Simulation summary

Formula & System & Functional & Remark & CBM depth below vacuum [eV] \\
\hline
NiClI & 2D form, -1.2% biaxial strain in its plane & LDA+U & doubtful & 4.41 \\
gold(I) bromide (AuBr) & 2D form, +6% uniaxial strain in its plane, at right angles to a shortest lattice vector, other dimensions held & WC & - & 3.12 \\
MoSeTe & 2D form & r²SCAN & doubtful & 4.10 \\
Bi$_2$Sb$_4$Se$_3$Te$_6$ & 2D form, +2% biaxial strain in its plane & HSE06 & - & 4.69 \\